Formula & Space group & System & Method & Remark & Result \\
\hline
gas-phase reaction MoI4 + SiH4 → MoHI3 + SiH3I & - & - & r²SCAN-D4//PBE0-D3(BJ) & not checked against measurements; oxidative addition wasn't searched & ΔH‡ (298 K), one step, relative to separated reactants 91.9 kJ/mol \\
Ag on Al(100) in pseudomorphic registry & - & 1 ML & r²SCAN+rVV10 & - & work function 4.40 eV; minimum first-layer–substrate Al distance 2.75 Å; surface-layer spin moment per atom, magnitude, from Hirshfeld analysis 0.00 μB; E$_d$ − E$_F$ of the surface layer -5.09 eV \\
the gas-phase ion-pair formation e⁻ + Nb(O)H2 → NbH2⁺ (rearranged) + O⁻ + e⁻ & - & - & PBE0-D3(BJ)//ωB97X-D3(BJ) & not checked against measurements & thermochemical threshold E$_{th}$(0 K) 13.24 eV \\
gas-phase dissociation MoO2Cl(OMe) → MoOCl(OMe) + O & - & - & B2GP-PLYP-D3(BJ)//ωB97X-D3(BJ) & not checked against measurements & 0 K bond dissociation energy 6.63 eV \\
W(110) (clean surface) & - & C atom (bonded to H, N and C, and to W of the surface; one of 2 alike) of intact adsorbed pyrrole, 0.88 nm⁻² coverage & PBEsol ΔSCF on r²SCAN+rVV10 geometries & its lab check passed, but had no case like this & Fermi-referenced C 1s XPS binding energy calibrated to a single measured peak 284.94 eV \\
HfO$_2$:Sn (18.8 cat%) in the monoclinic P21/c phase & - & stress-free, Hf$_{26}$Sn$_6$O$_{64}$ SQS supercell, one configuration & r2SCAN & - & mean strain-clamped static permittivity, electronic plus ionic 18.3; lowest principal clamped static permittivity ε^S 14.5; intermediate principal static dielectric constant at constant strain 18.6; largest principal static dielectric constant at fixed strain 21.9 \\
N2O adsorbed on bare Si0.5Ge0.5(100), with buckled dimers (p(2×2)) & - & coverage 0.82 per nm², reacted: split into N2 (unbound) and O (on Si), 1 N-O bond opened & ωB97M-V//r²SCAN+rVV10 & the same calculation in r2SCAN+rVV10 missed its lab check; one random arrangement of the alloy; other products may be lower & reactive adsorption energy relative to the gas-phase molecule (negative = exothermic) -5.17 eV \\
aqueous protolytic equilibrium [Ni(NH$_3$)$_2$(H$_2$O)$_4$]²⁺ ⇄ [Ni(NH$_3$)$_2$(OH)(H$_2$O)$_3$]⁺ + H⁺ & - & - & LC-ωPBE-D3(BJ)/SMD//B3LYP-D4 with no outer waters and a literature proton hydration energy & the same calculation in ωB97M-V/SMD missed its lab check; the method's mean absolute error on like measurements is 4.1 log units & pK_a at 25 °C 14.5 \\
the aqueous equilibrium [Ru(NH3)(H2O)5]³⁺ ⇌ [Ru(NH3)(OH)(H2O)4]²⁺ + H⁺ & - & - & r²SCAN-D4/SMD//B3LYP-D4 with 12 explicit outer waters & the same calculation in ωB97M-V/SMD missed its lab check; the method's mean absolute error on like measurements is 2.6 log units & pK_a at 25 °C 1.2 \\
gaseous SnMe(NMe2)3⁻ & - & doublet, anion of: tris(dimethylamido)(methyl)tin & ωB97X-D3(BJ) & - & zero-point energy 7.557 eV \\
amorphous InGaZnO$_4$ & - & O atom (bonded to 1 In, 1 Ga and 2 Zn; 3.41 Å from the defect) at an O vacancy holding one H (charge +1; as H on metal; the missing O was bonded to 1 In, 1 Ga and 1 Zn; nearest metals Ga at 1.7 Å, Zn at 2.1 Å, In at 2.3 Å, Zn at 2.8 Å and Zn at 3.0 Å) & r2SCAN & not checked against measurements; a learned potential made the glass; without the cell's charged background, about 0.2 eV higher per unit of positive charge; with the core hole its sign may differ & initial-state oxygen 1s core-electron binding energy minus its mean value in the film without defects -0.07 eV; initial-state ΔBE(O 1s) vs. the same atom without the defect 0.15 eV \\
α-quartz silica & No. 154 & nearest-neighbor $\mathrm{H_{i}}$–$\mathrm{Sn_{Si}}$ pair, charge +1, atom: Sn with 4 O at 1.89 to 2.09 Å, part of the defect & r2SCAN & - & net Bader charge on Sn in the ground state 2.51 e \\